First-principles data

Formula  Space group  System  Functional  Remark  Result
the reaction SiH3N(CH3)2* → N(CH3)2* + SiH3* on Si-terminated Mo3Si(110) precovered with 17.7 Mo per nm²  -  1.35 nm² cell  optB88-vdW//rev-vdW-DF2  the same calculation in rev-vdW-DF2 missed its lab check on clean surfaces' barriers; further bonds break past the saddle  apparent activation energy relative to the gas-phase reactant -3.19 eV; transition-state destabilisation relative to the clean surface, both energies referenced to the gas (positive = less stable) -2.61 eV
amorphous mixed oxide of indium, gallium and zinc in the atomic proportions 1:3:6  -  O atom (bonded to 1 In and 3 Zn; 2.87 Å from the defect) at an O vacancy (charge +2; the missing O was bonded to 2 Ga and 1 Zn; nearest metals Ga at 2.0 Å, Zn at 2.5 Å, Zn at 3.1 Å, Ga at 3.2 Å and Zn at 3.4 Å)  HSE06 on r²SCAN geometries  such values missed their lab check; a learned potential made the glass; includes a lasting rearrangement of the glass  ¹⁷O C_Q -1.95 MHz
hydroxylated wurtzite ZnO(0001), with 5.6 bridging OH per nm²  -  surface Zn atom (bonded to 3 O, and to I of the adsorbate; 1.4 Å below the adsorbate-free surface's top heavy atom) beside the adsorbed product of the step O-H* + SnI4 → O-SnI3* + HI, coverage 0.92 per nm²  r²SCAN ΔSCF on r²SCAN+rVV10 geometries  its lab check passed, but had no case like this; the slab has an unscreened polarization field; the slab's own field lowers the top's lines by roughly 0.2 eV against the substrate's; the product may have lower forms  XPS chemical shift of Zn 2p3/2 from the substrate component 0.29 eV; Zn 2p3/2 BE shift from the substrate line (initial-state part only) 0.46 eV
amorphous SiO2 with 4.1 OH per nm²  -  band of the antisymmetric deformation of CH3 bonded to C (2 modes per cell) at the reacting site after the step O-H* + SiMe3(OEt) → O-SiMe2(OEt)* + CH4, 1.5 nm² cell  r²SCAN+rVV10  such values missed their lab check in r2SCAN+rVV10; one small patch, and a learned potential made the glass; the product may have lower forms  harmonic vibrational frequency of the band's lowest mode 1466 cm⁻¹; highest harmonic frequency in the band 1476 cm⁻¹
Al_4 on F-terminated TiN(111), F filling every site of the next N layer  -  unreacted with the surface  r²SCAN+rVV10  this method missed its lab check; rests on an intact structure that is metastable against reacting with the surface; an idealized termination  relative energy of the upright or heaped isomer with respect to the flat-lying isomer -0.06 eV
clean (111) surface of iridium  -  surface Ir atom (bonded to H and 9 Ir, and to Al of the adsorbate; 0.1 Å above the adsorbate-free surface's top heavy atom) beside the adsorbed product of the step AlHMe2 → AlMe2* + H*, coverage 0.98 per nm²  RPBE ΔSCF on r²SCAN+rVV10 geometries  its lab check passed, but had no case like this; the product may have lower forms  BE(Ir 4f7/2) relative to the Fermi edge with single-line experimental calibration 60.36 eV; XPS chemical shift of Ir 4f7/2 from the substrate component -0.45 eV
cubic yttria  -  complex formed by a silicon-on-yttrium substitution and the oxygen vacancy (Si(Y)–V(O)), charge +3, C1 symmetry  HSE06 at r²SCAN's lattice  -  average Si–O bond length over 4 bonds to the defect Si 1.677 Å
ordered Hf0.5Zr0.5O2  Pc  complex formed by an aluminum-on-hafnium substitution and a tungsten-on-hafnium substitution (Al(Hf)–W(Hf)), polar orthorhombic phase, Hf and Zr in alternate (001) planes, charge 0, spin 1/2, about C1 symmetry, nucleus: Zr with 7 O at 2.01 to 2.35 Å, 3.46 Å from the atom with the most spin  r²SCAN on HSE06 geometries  hardly checked against measurements for such a metal; the isotropic part is numerically unsure by about 3 MHz; the isotropic part lacks core polarization; in a test radical the isotropic part was over 25% off the all-electron value  isotropic ⁹¹Zr HFCC -10.2 MHz
amorphous GaZnO_x (Ga/Zn = 2/1)  -  O atom (neighbours Ga at 1.81 Å (which has 4 O), Ga at 1.84 Å (5 O), Zn at 2.06 Å (4 O)), defect-free, quenched sample 8, 1 eV broadening, energy scale calibrated to ZnO's measured peak  LAK with a full core hole on r²SCAN geometries  not checked against measurements; a learned potential made the glass  O K-edge σ_abs at peak 1 of 2 1.12 Mb; σ_abs at O K-edge peak 2 of 2 1.07 Mb
hydroxylated monoclinic HfO2(001), with 7.6 bridging OH per nm²  -  reaction O-H* + SiH(NMe2)3 → O-SiH(NMe2)2* + HNMe2 (first ligand exchange), 1.06 nm² cell  HSE06-D3(BJ)//r²SCAN+rVV10  r2SCAN+rVV10 missed its lab check on barriers; the path ends above the lowest product, and the step's own rise may be far lower  effective activation barrier E_eff (maximum height of any state above any preceding state, desorption included) 1.27 eV
amorphous mixed oxide of indium, gallium and zinc in the atomic proportions 1:4:1  -  Zn atom (bonded to 4 O; 3.89 Å from the defect) at an O vacancy (charge +2; the missing O was bonded to 2 Ga and 1 Zn; nearest metals Ga at 2.3 Å, Zn at 2.4 Å, Ga at 2.6 Å, Ga at 3.5 Å and Ga at 3.6 Å)  LAK on r²SCAN geometries  such values missed their lab check; a learned potential made the glass  nuclear quadrupole coupling constant C_Q of ⁶⁷Zn -29.0 MHz
amorphous InGaO_x (In/Ga = 1/5)  -  O atom (neighbours Ga at 1.86 Å (which has 4 O), Ga at 1.87 Å (5 O), In at 2.05 Å (5 O); 3.35 Å from the defect) at an O vacancy (charge 0; the missing O was bonded to 1 In and 2 Ga; nearest metals Ga at 1.3 Å, Ga at 1.4 Å, In at 2.6 Å, Ga at 3.3 Å and In at 3.7 Å)  r²SCAN with a full core hole  such values missed their lab check; a learned potential made the glass  E_onset(with defect) − E_onset(without defect) for the same atom's O K-edge absorption -0.16 eV; ΔE_centroid (O K-edge XAS, relative to the same atom without the defect) 0.44 eV
a-CaMgSi2O6  -  one He atom, at one cell's bottleneck, in a ring of 1 Ca, 2 Mg, 3 Si and 6 O atoms, centred 1.65 Å from the nearest atom of the undisturbed glass, closest contact He to Ca 2.12 Å, at the transition state  r²SCAN+rVV10  a learned potential made the glass; bonds of the glass change  rigid-host harmonic ω_max of the guest 620 cm⁻¹; harmonic vibrational frequency of the guest's 2nd highest mode with the glass atoms frozen 460 cm⁻¹
cuprite copper(I) oxide  -  complex formed by a chlorine-on-oxygen substitution and a zinc-on-copper substitution (Cl(O)–Zn(Cu)), charge 0, atom: Cu with 1 O at 1.93 Å, 1 Zn at 2.36 Å, 2 Cu at 2.47 to 2.58 Å and 1 Cl at 2.51 Å, 1.7 Å from the defect  r²SCAN ΔSCF  such values missed their lab check, which had only other elements  Cu 2p core-level shift relative to the perfect crystal -0.13 eV; Cu 2p initial-state CLS vs. defect-free bulk -0.29 eV; core-hole screening component of the copper 2p XPS chemical shift vs. the defect-free crystal 0.16 eV
amorphous InZnO_x (In/Zn = 5/1)  -  In atom (bonded to 5 O; 2.71 Å from the defect) at an O vacancy (charge +2; the missing O was bonded to 3 In; nearest metals In at 2.1 Å, In at 2.1 Å, In at 2.7 Å, Zn at 3.0 Å and In at 3.8 Å)  DFT (r2SCAN)  not checked against measurements; a learned potential made the glass; without the cell's charged background, about 0.2 eV higher per unit of positive charge; with the core hole its sign may differ  initial-state In 1s core-level binding energy shift relative to the In average in the defect-free film 0.42 eV; change in the atom's initial-state In 1s binding energy on introducing the defect 0.43 eV
diplatinum silicide  I4/mmm  complex formed by the nitrogen interstitial and the silicon vacancy (N(i)–V(Si)), in a hole beside the vacant site  PBEsol + defect scattering theory  not checked against measurements  Δρ_0,avg/c in the dilute limit 24.9 μΩ cm per at.%